Computed values

When La/Al co-substituted Sr$_4$Ti$_3$O$_{10}$ (Ruddlesden-Popper phase, 1 La replacing Sr and 1 Al replacing Ti in 2 f.u.) (lowest arrangement found, stress-free, space group C2, the ideal Ruddlesden-Popper cell's axes a ≤ b, single domain at 0 K and fixed strain) is calculated with LDA (remark: the same calculation in r2SCAN+rVV10 missed its lab check; functionals disagree over twofold along one direction; the soft mode is very sensitive to the pseudopotentials), the minimum principal static relative permittivity is 26.8, the middle principal value of the diagonalised static permittivity tensor is 81.2 and the highest principal value of the static permittivity tensor is 132. We ran HSE06 ΔSCF on r2SCAN geometries on N on O's site next to a vacancy of O in HfZrO4 in Pc (polar orthorhombic phase, Hf and Zr in alternate (001) planes, charge -1, on the O site with 2 Hf at 2.12 to 2.24 Å and 2 Zr at 2.15 to 2.26 Å and the O site with 2 Hf at 2.13 to 2.25 Å and 2 Zr at 2.13 to 2.26 Å, atom: Hf with 5 O at 2.07 to 2.23 Å and 1 N at 2.13 Å, 2.1 Å from the defect) (remark: such values missed their lab check, which had only other elements; the frozen core may make Hf's shifts 10 to 20% too large) and found that its Hf 4f core-level shift relative to the perfect crystal is -1.04 eV. When the gas-phase dissociative ionization e⁻ + iPrOH → (CH3)2COH + H⁺ + 2 e⁻ (parent molecule: isopropanol) is calculated with B2GP-PLYP-D3(BJ)//ωB97X-D3(BJ) (remark: this method's mean absolute error is over its lab check's limit), the thermochemical threshold at 0 K is 17.45 eV. We ran HSE06 + transition-state theory with r2SCAN prefactors on interstitial H in loosely packed, low-density amorphous InGaZnO$_4$ (5.24 g/cm³) (remark: a learned potential made the glass; the activation energy is too high, to judge by measurements) and found that its standard deviation among samples of the activation energy of the defect diffusivity D, charge +1, 100 to 400 °C is 0.19 eV. When Σ3 [1$\bar{1}$0]((552)/(112)) asymmetric tilt GB of fcc Ir is calculated with r²SCAN, the distance from the center of the largest interstitial hole to the nearest nucleus is 2.08 Å. When the reaction AsH2* + H* → AsH* + H2(g) (elimination from an adsorbed fragment; the group's H leaves with the other site's H) at neighbouring atoms of two dimers in one row (Si-AsH2 and Si-H) on otherwise H-covered Si(001)-2×1 (2.36 nm² cell) is calculated with transition-state theory on HSE06-D3(BJ)//r2SCAN+rVV10 (remark: not checked against measurements; a spin crossing wasn't calculated; its electronic state is in doubt; the saddle may be that of another motion), the log10 of the rate coefficient for crossing the barrier, in s⁻¹, at 400 °C is -1.2, the log10 of the rate coefficient for crossing the barrier, in s⁻¹, at 600 °C is 2.4, the log10 of the rate coefficient for crossing the barrier, in s⁻¹, at 800 °C is 4.6 and the log10 of the rate coefficient for crossing the barrier, in s⁻¹, at 1000 °C is 6.2. We ran scalar-relativistic ωB97M-V on the isolated neutral Co–In diatomic system (lowest state found, head-on (180° c.m. scattering), c.m. energies) (remark: not checked against measurements) and found that its apsis of the collision at 1000 eV is 0.613 Å and its apsis of the collision at 3000 eV is 0.4408 Å. When the gas-phase dissociative ionization e⁻ + N2H → NH⁺ + N + 2 e⁻ (parent molecule: diazenyl radical) is calculated with ωB97M-V//ωB97X-D3(BJ) (remark: not checked against measurements; a ground state's spin is unsure; the neutral has a lower form), the thermochemical threshold at 0 K is 19.51 eV. When the reaction CH3* + H* → CH4(g) (recombinative desorption) at the two atoms of the upper terrace's last dimer (Si-CH3 and Ge-H) on Si(001)-(2×1) with SB steps having rebonded edges and H passivation away from the reaction site (A = 4.73 nm² per surface cell) is calculated with transition-state theory on HSE06-D3(BJ)//r2SCAN+rVV10 with a CCSD(T) cluster correction (remark: r2SCAN+rVV10 missed its lab check on barriers), the log10 of the rate coefficient for crossing the barrier, in s⁻¹, at 400 °C is -6.7, the log10 of the rate coefficient for crossing the barrier, in s⁻¹, at 600 °C is -2.0, the log10 of the rate coefficient for crossing the barrier, in s⁻¹, at 800 °C is 0.9 and the log10 of the rate coefficient for crossing the barrier, in s⁻¹, at 1000 °C is 2.9. When Si$_2$H$_6$* + F* → SiH$_3$SiH$_2$* + HF* on Si-terminated TaSi$_2$(10$\bar{1}$2) is calculated with RPBE//rev-vdW-DF2 (remark: not checked against measurements; an adsorbate has partly split), the reaction energy relative to isolated adsorbed species, without coadsorbate interactions is 0.82 eV. We ran PBEsol on Si segregated at the Σ9 (114)[1$\bar{1}$0] symmetric tilt grain boundary in fcc Rh (areal solute density 1/1.23 nm⁻²) (remark: only its sign in r2SCAN was checked against measurements; the fracture surfaces are metastable) and found that its Rice-Wang change in cleavage work per impurity atom (negative when embrittling), impurity at its minimum-energy site on either cleaved surface is -0.51 eV. We ran ωB97M-V//ωB97X-D3(BJ) on the gas-phase dissociation SeH(OMe)⁺ → Se(OMe)⁺ + H (remark: not checked against measurements) and found that its dissociation energy D_0 is 2.98 eV.